five-coordinate site of α-AlF3(01-12), reaction Al* + F* + Zn(C2H5)2(g) → Al(C2H5)* + ZnF(C2H5)(g) at a top Al atom (originally bonded to 5 F), periodic surface cell, 1.92 nm² in area | ωB97M-V//r2SCAN+rVV10 (remark: not checked against measurements; a state may be metastable) | reaction energy of the ligand's uptake: 1.29 eV
4H-SiC, magnesium at the silicon position adjacent to an interstitial hydrogen atom, 4H phase, +1 charge state, spin-1 state, on the Si k site, near-Cs symmetry | HSE | sum of C atomic spin populations: 1.85 electrons | sum of H atomic spin populations: 0.00 electrons | sum of Mg atomic spin populations: 0.09 electrons | sum of Si atomic spin populations: 0.06 electrons
the reaction HCOOH* → HCO* + OH* on Ru(0001) precovered with 9.8 CO per nm², 1.02 nm² cell | rev-vdW-DF2 (remark: not checked against measurements) | reaction energy with each species adsorbed separately: 0.00 eV
an O vacancy near the interface of amorphous Hf0.5Zr0.5O2 on amorphous SiO2, 5.6 Å into the amorphous Hf0.5Zr0.5O2 from interface 1, at a site bonded to 3 Zr | TASK (remark: one site in one model; the same calculation in HSE06 missed its lab check) | thermodynamic transition level ε(+1/0) relative to the valence band maximum of amorphous Hf0.5Zr0.5O2: 3.87 eV
a-InGaZnO (In:Ga:Zn = 1:3:2), O atom (bonded to 2 Ga and 1 Zn at 1.87 to 2.01 Å), pristine, quenched model 2 | r2SCAN with semicore states (remark: such values missed their lab check; a learned potential made the glass) | ¹⁷O quadrupolar coupling constant C_Q: 5.61 MHz
elementary step SiH3* + * → SiH2* + H* on Mo(111) | r2SCAN+rVV10//rev-vdW-DF2 (remark: the same calculation in rev-vdW-DF2 missed its lab check) | forward activation barrier from the adsorbed reactant: 0.26 eV
titanium boride TiB2 [P6/mmm], interstitial molybdenum atom | RPBE on r2SCAN geometries (remark: not checked against measurements; may not be converged with the cell's size; it pushes an atom of Ti off its site) | solution energy of Mo relative to bulk Mo: 12.40 eV
ZrCl4 on clean β-Ga2O3(010), non-dissociative adsorption, θ = 0.73 nm⁻² | r2SCAN+rVV10 (remark: not checked against measurements; the surface is metastable, as it has a lower form; at best metastable, as a reacted form is lower in r2SCAN+rVV10; a bond of the surface opens) | adsorption energy E_ads (negative = exothermic): -3.87 eV
BuNH2 adsorbed on amorphous Al2O3 with 7.2 OH per nm², non-dissociative adsorption, θ = 0.90 nm⁻² | r2SCAN+rVV10 (remark: one small patch, and a learned potential made the glass; the surface is metastable, as it has a lower form) | d_min(N_ads-Al_surf): 2.06 Å | largest-magnitude change in C-N bond length on adsorption (signed): 0.026 Å | maximum adsorption-induced C–C bond length change: -0.010 Å
gas-phase ion-pair formation e⁻ + Y(vinyl)Cl2 → YCl2⁺ + C2H3⁻ + e⁻ | r2SCAN-D4//ωB97X-D3(BJ) (remark: not checked against measurements) | thermochemical threshold at 0 K: 9.40 eV
RuAl(110) + 12.0 O/nm² (adsorbed on the bare surface), removal of one surface atom as AlO(g), periodic surface cell, 1.00 nm² in area | r2SCAN+rVV10 (remark: not checked against measurements; a rebuilt layer, which a real surface needn't reach; an upper bound; r2SCAN+rVV10's magnetism here may be an artefact; this coverage is unstable against its neighbours, or a lower structure was missed) | removal energy of the most easily removed site found, with surface species providing any ligands: 8.49 eV
amorphous SiO2 with 4.1 OH per nm², reaction [C2H3O2]* + Mo(NtBu)2(NMe2)2 → NMe2* + [C2H3O2]Mo(NtBu)2(NMe2) (Mo(NtBu)2(NMe2)2 = bis(tert-butylimido)bis(dimethylamido)molybdenum) at a full inhibitor layer of acetic acid (bound by AcOH + OH* → C2H3O2* + H2O; 3.4 per nm²), 1.45 nm² cell, gas at 10 Pa | transition-state theory on HSE06-D3(BJ)//r2SCAN+rVV10 (remark: not checked against measurements; from a constrained structure, not a true saddle; one patch of a glass that a learned potential made; the slab has a lower form; with estimated vibrations) | log₁₀ of the net reaction rate per surface site (s⁻¹) at 150 °C, side reactions ignored: -11.5 | log₁₀ of the net reaction rate per surface site (s⁻¹) at 250 °C, side reactions ignored: -10.1 | log₁₀ of the net reaction rate per surface site (s⁻¹) at 350 °C, side reactions ignored: -9.2
β-Ga2O3 (C2/m) with F on 5.56% of the O sites (3.2×10²¹ cm⁻³), periodic array of neutral dopants, site beside 3 Ga (1 of them tetrahedral), at the undoped r2SCAN lattice, site symmetry m, no spin-orbit coupling | LAK on r2SCAN geometries (remark: not checked against measurements; another form is close in energy, and other methods may prefer it) | impurity scattering potential for electrons (rms matrix element times cell volume) at q = 0.87 Å⁻¹ and 1.74 eV from the conduction band edge: 44 eV Å³
Ta2Si [I4/mcm] | rev-vdW-DF2 | closest Si–Si separation: 2.538 Å | shortest silicon-tantalum distance: 2.633 Å | closest Ta–Ta separation: 2.843 Å
a-InGaZnO (In:Ga:Zn = 10:1:1), O atom (bonded to 3 In; 3.80 Å from the defect) at interstitial H (charge +1; as a hydroxyl; nearest metals In at 2.5 Å, In at 2.6 Å, In at 2.8 Å, In at 2.9 Å and In at 2.9 Å) | HSE06 on r2SCAN geometries (remark: such values missed their lab check; a learned potential made the glass; the structure isn't a minimum in HSE06; includes a lasting rearrangement of the glass) | ¹⁷O quadrupolar coupling constant C_Q: -4.08 MHz
fourth intermediate in the aqueous cleavage of the Si-N bond of Si(NH2)F2-NHSiH3 (a cluster model of silicon nitride) by water, 3 further explicit waters, in pure water, associative path; at this point: adduct | ωB97M-V/SMD//B3LYP-D4 | Wiberg bond index (WBI) for the Si-N bond to the departing group: 0.66 | central Si atomic charge (IAO): 1.86 e | IAO partial charge of the leaving nitrogen atom: -1.20 e
H atom transfer from adsorbed SiHI to the Si-terminated (112) surface of tetragonal MoSi2, leaving SiI* | harmonic transition-state theory on rev-vdW-DF2 (remark: this method missed its lab check on barriers; the surface itself rearranges) | log10 of the forward rate coefficient in s⁻¹ at 200 °C: 7.4 | log10 of the forward rate coefficient in s⁻¹ at 300 °C: 8.3 | log10 of the forward rate coefficient in s⁻¹ at 400 °C: 9.0 | log10 of the reverse rate constant in s⁻¹ at 300 °C, per site at unit coverages: 6.6
a-InGaZnO4 (cooling rate 3 K/ps), O atom (bonded to 1 In, 1 Ga and 1 Zn; to 1 In, 1 Ga and 2 Zn without the defect; 2.85 Å from the defect) at an O vacancy holding one H (charge -1; as H on metal; the missing O was bonded to 1 In, 1 Ga and 2 Zn; nearest metals Ga at 1.2 Å, Ga at 1.7 Å, Ga at 2.8 Å, Zn at 3.0 Å and In at 3.3 Å) | HSE06 on r2SCAN geometries (remark: such values missed their lab check; a learned potential made the glass; it may ionize in a larger cell; metals trap two of the electrons, and in HSE06 such forms are almost never as stable as charge +1) | ¹⁷O quadrupolar coupling constant C_Q: 4.03 MHz
gas-phase dissociative ionization e⁻ + SnCl3(NHtBu) → SnCl2(NHtBu)⁺ + Cl + 2 e⁻ | ωB97M-V//ωB97X-D3(BJ) (remark: not checked against measurements) | thermochemical threshold at 0 K: 11.28 eV
diamond (C), substitutional mercury atom, μ_tot(q = 0) = 2 μB, μ_tot(q = -1) = 1 μB | HSE (remark: the spin is unsure) | acceptor level (0/-) above E_v: 2.74 eV | acceptor level (0/-) below E_c: 2.56 eV
sinoite (Si2N2O), nitrogen-on-oxygen antisite, 0 charge state, S = 1/2, symmetry close to Cs | PBEsol on HSE06 geometries | sum of N atomic spin populations: 0.96 electrons | sum of O atomic spin populations: 0.02 electrons | sum of Si atomic spin populations: 0.02 electrons
polar orthorhombic (Pca21) Hf0.5Zr0.5O2 with Ga on 6.25% of the cation sites and compensating vacancies on 1.56% of the O sites, stress-free, one quasi-random Hf15Zr15Ga2O63 cell, single domain, axis 1 the long one and 3 along the polarization as counted from fluorite | LDA (remark: not checked against measurements) | piezoelectric tensor element e33: -1.24 C/m2 | piezoelectric tensor element e31: -0.78 C/m2 | piezoelectric tensor element e32: -1.42 C/m2 | piezoelectric tensor element e15: -0.12 C/m2 | piezoelectric tensor element e24: 1.00 C/m2
Sb-substituted IrSi(011) (Si-terminated, one Si → Sb, site depth 2.7 Å), unit cell with b < a < c | rev-vdW-DF2 (remark: this method missed its lab check on pure metals) | energy change on replacing one silicon atom with antimony drawn from gaseous SbH3 less 3/2 H2, the removed atom going to solid silicon: 0.04 eV
F adatom on clean TaC(100), coverage of 0.78 nm⁻² | RPBE | d_min(F_ads-Ta_surf): 1.94 Å
amorphous Si3N4 with 4.3 NH2 and 4.3 NH per nm², reaction Mo(CO)6 → Mo(CO)5* + CO at a full inhibitor layer of benzenethiol (bound by PhSH + NH2* → C6H5S* + NH3; 3.4 per nm²), less one molecule per cell,, 1.16 nm² cell, gas at 10 Pa | transition-state theory on rev-vdW-DF2//r2SCAN+rVV10 (remark: not checked against measurements; an unconfirmed saddle; its edge-sharing tetrahedra may be unusually reactive; one patch of a glass that a learned potential made; the slab has a lower form; with estimated vibrations) | Arrhenius activation energy for reaction from the adsorbed state (250 °C): 1.41 eV | log10(k/s⁻¹) from the adsorbed state at 250 °C: -1.8 | base-10 logarithm of the reverse rate coefficient in s⁻¹ at 250 °C: 4.2 | log10 γ (γ = reaction probability per collision) at 250 °C: -15.5
aqueous cleavage of the Si-O bond of Si(OSiH3)2(SiH3)-OSiH3 (a cluster model of silicon's native oxide) by HF2⁻, with 3 extra explicit water molecules and 1 M etchant, via an associative route | LC-ωPBE-D3(BJ)/SMD//B3LYP-D4 (remark: this method missed its lab check) | Gibbs free energy barrier at 25 °C (largest rise from the reactants or any preceding minimum): 59.1 kJ/mol | log₁₀(k_TST/s⁻¹) per bond (25 °C, [etchant] = 1 M): 2.4
O2 incorporated substitutionally on the sulfur sublattice of a free-standing GaS monolayer | HSE (remark: not checked against measurements) | neutral formation energy from O2 gas and α-S: -3.58 eV
clean TiN (100) facet, HfCl4 adsorbed on a full inhibitor layer of ethanol (bound by EtOH → C2H5O* + ½ H2; 6.7 per nm²), 1.78 nm² of surface per supercell | rev-vdW-DF2//r2SCAN+rVV10 (remark: not checked against measurements) | ΔE_ads for the molecularly adsorbed state (negative = stable): -0.32 eV
amorphous Ta2O5 with 4.7 OH per nm², reaction [C2H5O]* + Hf(NMe2)4 → NMe2* + [C2H5O]Hf(NMe2)3 (Hf(NMe2)4 = tetrakis(dimethylamido)hafnium) at a full inhibitor layer of ethanol (bound by EtOH + OH* → C2H5O* + H2O; 4.7 per nm²), 1.27 nm² cell | HSE06-D3(BJ)//r2SCAN+rVV10 (remark: not checked against measurements; from a constrained structure, not a true saddle; one patch of a glass that a learned potential made; the products lie above the transition state; the slab has a lower form) | apparent barrier (transition state vs. separated reactants): -0.35 eV
the reaction HCOOH* → HCO* + OH* on Ir(211) | r2SCAN+rVV10//rev-vdW-DF2 (remark: the same calculation in rev-vdW-DF2 missed its lab check) | forward activation barrier from the adsorbed reactant: 0.46 eV | E_TS relative to the gas-phase reactant: -0.89 eV
4H hexagonal LaLuO3, stress-free | GGA-PBEsol (remark: not checked against measurements; the 4H hexagonal cell is probably only metastable; the 4H hexagonal cell's phonons weren't tested) | total energy with respect to the perovskite phase: 598.4 meV per formula unit
diamond cubic Si [Fd-3m], interstitial F next to interstitial F, in its lowest form at each charge | HSE | change in defect formation energy at -1.5% volumetric strain under hydrostatic deformation, charge state 0: 135 meV | change in defect formation energy at +1.5% volumetric strain under hydrostatic deformation, charge state 0: -132 meV | E_f(ε) − E_f(0) for charge state q = 0, biaxial strain ε = -2% in the (001) plane, most favorable orientation: 95 meV | E_f(ε) − E_f(0) for charge state q = 0, biaxial strain ε = +2% in the (001) plane, most favorable orientation: -475 meV | change in defect formation energy at -1% strain under uniaxial stress along [110] for charge state 0, most favorable orientation: -5 meV | change in defect formation energy at +1% strain under uniaxial stress along [110] for charge state 0, most favorable orientation: -226 meV